First-principles data

formula, space group, functional, remark, result
CdGeTeO6, P312, BEEF-vdW, doubtful, orientationally averaged effective hole mass (harmonic average) 4.398 m_0
BeHgZn2Te4, "P-4m2, no. 115", DFT-r2SCAN, -, orientationally averaged effective hole mass (harmonic average) 0.225 m_0
HfTi2Pt4P4, "I-42m, no. 121", DFT-PBEsol, -, orientationally averaged effective hole mass (harmonic average) 1.529 m_0; Voigt–Reuss–Hill shear modulus 41.61 GPa; Young's modulus (Voigt–Reuss–Hill average) 114.1 GPa; elastic constant C11 183.1 GPa; elastic constant C12 134.0 GPa
B2GaAl2N5, I-4m2, DFT-r2SCAN, doubtful, orientationally averaged effective hole mass (harmonic average) 0.722 m_0
Mg4Cd2Te3S3, "P1, no. 1", DFT (LDA), -, orientationally averaged effective hole mass (harmonic average) 0.454 m_0
Na2LiAu3C6, R32, DFT-r2SCAN, -, orientationally averaged effective hole mass (harmonic average) 0.852 m_0; highest Γ-point phonon frequency of the simulation cell 2027 cm⁻¹
InBPSb, "R3m, no. 160", DFT (LDA), -, orientationally averaged effective hole mass (harmonic average) 0.136 m_0
Mg6TeS5, Cm, r2SCAN+D3(BJ), doubtful, orientationally averaged effective hole mass (harmonic average) 0.812 m_0
MgCdZn5Se7, "R3m, no. 160", DFT (LDA), -, orientationally averaged effective hole mass (harmonic average) 0.375 m_0
Hg3SSeTe, "Imm2, no. 44", MVS, -, orientationally averaged effective hole mass (harmonic average) 0.163 m_0
Tl2SiCl6, "Fm-3m, no. 225", N12, doubtful, orientationally averaged effective hole mass (harmonic average) 1.277 m_0
Ba2Cu2STeSe, "Cm, no. 8", HLE17, doubtful, orientationally averaged effective hole mass (harmonic average) 0.705 m_0
K2CdGeTe4, "I-4, no. 82", DFT-r2SCAN, -, orientationally averaged effective hole mass (harmonic average) 0.572 m_0
ordered Mg0.25Cd0.25Zn0.5Te, "I-4, no. 82", rev-vdW-DF2, -, orientationally averaged effective hole mass (harmonic average) 0.222 m_0
AlGaTe3, "P2_1/m, no. 11", rVV10, -, orientationally averaged effective hole mass (harmonic average) 0.398 m_0
BaLu2S4, "Fd-3m, no. 227", DFT-r2SCAN, -, orientationally averaged effective hole mass (harmonic average) 0.908 m_0
ordered Cs0.5Rb0.5LiZnS2, "C2, no. 5", DFT-PBEsol, -, orientationally averaged effective hole mass (harmonic average) 0.681 m_0; Voigt–Reuss–Hill shear modulus 14.96 GPa; Young's modulus (Voigt–Reuss–Hill average) 39.47 GPa; highest Γ-point phonon frequency of the simulation cell 362.8 cm⁻¹; mixing enthalpy with respect to C2/c RbLiZnS2 and C2/c CsLiZnS2 3.019 meV/atom; Poisson's ratio ν_H in the Hill approximation 0.320
ordered Cd0.5Zn0.5Se0.75Te0.25, "Pm, no. 6", DFT-r2SCAN, -, orientationally averaged effective hole mass (harmonic average) 0.279 m_0
LiLu2NbO6, "R3, no. 146", DFT-PBEsol, doubtful, orientationally averaged effective hole mass (harmonic average) 2.142 m_0
InSbS3, Cmc21, TASK, -, orientationally averaged effective hole mass (harmonic average) 0.624 m_0
RbBaAs, P63/mmc, optPBE-vdW, -, orientationally averaged effective hole mass (harmonic average) 0.200 m_0
BaSrAgAuO4, "P-1, no. 2", OFR2, doubtful, orientationally averaged effective hole mass (harmonic average) 1.539 m_0
K3BrCl2F6, "C2/m, no. 12", HISS, doubtful, orientationally averaged effective hole mass (harmonic average) 5.873 m_0
ordered Mg0.25Cd0.75S0.75Se0.25, "Pm, no. 6", optB88-vdW, -, orientationally averaged effective hole mass (harmonic average) 0.362 m_0